Computed values

Compound	Space group	Case	Theory	Remark	Result
Mg2GeO4	Fd-3m, no. 227	P_{Ge} defect, site fraction 1/8	BEEF-vdW	doubtful	total magnetic moment per cell 0.374 μ_B; largest single-site spin moment (m_max) 0.017 μ_B
TiSnBa2O6	Fm-3m, no. 225	P_{O} defect, with 4.17% phosphorus	PBE0-1/3	-	total magnetic moment per cell 1 μ_B; largest single-site spin moment (m_max) 0.378 μ_B
ordered GaTe0.5Se0.5	P-6m2, no. 187	neutral V_{Ga} defect (next to 1 Ga and 3 Se), 32 atoms/cell	PBEsol+D3(BJ)	doubtful	total magnetic moment per cell 0.000 μ_B; largest single-site spin moment (m_max) 0.000 μ_B
tetragonal TiMg2O4	-	As_{Mg} defect (6-fold site), site fraction 1/8	PBEsol+U	-	total magnetic moment per cell 1 μ_B; largest single-site spin moment (m_max) 0.849 μ_B
Cd3K3OCl8	P1, no. 1	two widely spaced dopants	DFT (r2SCAN)	-	total magnetic moment per cell 1.999 μ_B; largest single-site spin moment (m_max) 0.728 μ_B
Ga2Al2P3Sb	Amm2	neutral P vacancy (site 2 of 2), 32-atom cell	r²SCAN+D4	-	total magnetic moment per cell 1 μ_B; largest single-site spin moment (m_max) 0.111 μ_B
IrSc6O12	R-3, no. 148	neutral V_{O} defect (3-fold site), 38 atoms/cell	DFT (r2SCAN)	-	total magnetic moment per cell 4 μ_B; largest single-site spin moment (m_max) 1.000 μ_B
ordered Sb2S0.5Te2.5	-	As_{Te} defect (site 3 of 3) in a sheet, site fraction 1/10	DFT (r2SCAN)	doubtful	total magnetic moment per cell 0.334 μ_B; largest single-site spin moment (m_max) 0.079 μ_B
PbC4O4	I41/amd, no. 141	neutral V_{C} defect (2-fold site), 36 atoms/cell	rev-vdW-DF2	-	total magnetic moment per cell 2 μ_B; largest single-site spin moment (m_max) 0.756 μ_B
NaIBr2	P63/mmc, no. 194	Se_{Br} defect, site fraction 1/16	r²SCAN+D3(BJ)-ATM	-	total magnetic moment per cell 1 μ_B; largest single-site spin moment (m_max) 0.306 μ_B
SnGe2C	P-6m2, no. 187	neutral V_{Sn} defect, 32 atoms/cell	DFT (PBEsol)	doubtful: the moment doesn't fit the electron count, so bands are partly filled on this k-mesh	total magnetic moment per cell 0.818 μ_B; largest single-site spin moment (m_max) 0.138 μ_B
Ru2SrO6	P-31m, no. 162	F_{O} defect, site fraction 1/18	DFT-LDA	-	total magnetic moment per cell 1.02 μ_B; largest single-site spin moment (m_max) 0.477 μ_B
VWS2Se2	P3m1, no. 156	neutral vanadium-on-W antisite defect (next to 3 S and 3 Se), 36 atoms/cell	HSE06+D3(BJ)	-	total magnetic moment per cell 6.112 μ_B; largest single-site spin moment (m_max) 1.144 μ_B
NbLaBa2O6	C2/m, no. 12	Nd_{La} defect, site fraction 1/4	DFT (PBEsol)	-	total magnetic moment per cell 3 μ_B; largest single-site spin moment (m_max) 2.841 μ_B
ordered WSe1.25Te0.75	P3m1, no. 156	P_{Se} defect (site 3 of 5), with 6.67% phosphorus	r²SCAN+D3(BJ)	doubtful	total magnetic moment per cell 0.440 μ_B; largest single-site spin moment (m_max) 0.077 μ_B
B2O3-I	-	neutral F_{i} defect, 45 atoms/cell	DFT (PBEsol)	-	total magnetic moment per cell 1 μ_B; largest single-site spin moment (m_max) 0.363 μ_B
clinopyroxene CaZnGe2O6	C2/c	In substituting for Ge, 1 in 8	BLYP	-	total magnetic moment per cell 1 μ_B; largest single-site spin moment (m_max) 0.291 μ_B
NbTi2Cr2N5	I4mm, no. 107	neutral V_{Ti} defect (site 1 of 2), 50 atoms/cell	DFT (r2SCAN)	not the ground state; doubtful	total magnetic moment per cell 27.04 μ_B
β-KP2BiSe6	-	Ge_{Bi} defect, site fraction 1/4	DFT-LDA	-	total magnetic moment per cell 1 μ_B; largest single-site spin moment (m_max) 0.288 μ_B
wolframite InTaO4	P2/c	Lu substituting for Ta, 1 in 4	SCAN+rVV10	-	total magnetic moment per cell 2 μ_B; largest single-site spin moment (m_max) 0.593 μ_B
CsKIn2I4	P2/m	neutral In vacancy (site 2 of 2), 32-atom cell	DFT-LDA	-	total magnetic moment per cell 0.950 μ_B; largest single-site spin moment (m_max) 0.178 μ_B
CaB4O7	Pmn21, no. 31	Cd_{B} defect (site 2 of 2), site fraction 1/16	DFT (r2SCAN)	-	total magnetic moment per cell 1 μ_B; largest single-site spin moment (m_max) 0.278 μ_B
HfSr4O6	R-3c, no. 167	neutral V_{Sr} defect (6-fold site), 44 atoms/cell	DFT (PBEsol)	-	total magnetic moment per cell 2 μ_B; largest single-site spin moment (m_max) 0.186 μ_B
ordered CdSe0.25Te0.75	Pc, no. 7	Bi_{Te} defect (site 2 of 3), site fraction 1/12	DFT (PBEsol)	doubtful	total magnetic moment per cell 0.997 μ_B; largest single-site spin moment (m_max) 0.249 μ_B
LuLiS2	R-3m, no. 166	P_{S} defect, site fraction 1/14	DFT (PBEsol)	doubtful: the moment doesn't fit the electron count, so bands are partly filled on this k-mesh	total magnetic moment per cell 0.705 μ_B; largest single-site spin moment (m_max) 0.270 μ_B
InMgBr3	Pnma, no. 62	Te_{Br} defect (1-fold site), with 4.17% tellurium	DFT (PBEsol)	doubtful: the moment doesn't fit the electron count, so bands are partly filled on this k-mesh	total magnetic moment per cell 0.668 μ_B; largest single-site spin moment (m_max) 0.159 μ_B
β-Y2Si2O7	C2/m	Hf substituting for Y, 1 in 6	DFT (PBEsol)	-	total magnetic moment per cell 0.924 μ_B; largest single-site spin moment (m_max) 0.421 μ_B
AcOH	R-3m, no. 166	P_{O} defect, site fraction 1/8	TM	-	total magnetic moment per cell 1 μ_B
AgC4N3	Ima2, no. 46	Hf_{Ag} defect, site fraction 1/4	HLE17	doubtful: the run may have ended in a false, metastable or unconverged electronic or spin state	total magnetic moment per cell 1.069 μ_B; largest single-site spin moment (m_max) 0.387 μ_B
RbGeSbBr6	P312, no. 149	neutral V_{Br} defect, 27 atoms/cell	DFT (PBEsol)	-	total magnetic moment per cell 1 μ_B; largest single-site spin moment (m_max) 0.317 μ_B
hexagonal CrSi2	-	Fe_{Si} defect, site fraction 1/18	TM	-	total magnetic moment per cell 4.002 μ_B; largest single-site spin moment (m_max) 2.365 μ_B
Cs2P2MnSe6	P21/c, no. 14	As_{Se} defect (site 2 of 3), with 8.33% arsenic	DFT (PBEsol)	-	total magnetic moment per cell 9 μ_B; largest single-site spin moment (m_max) 4.338 μ_B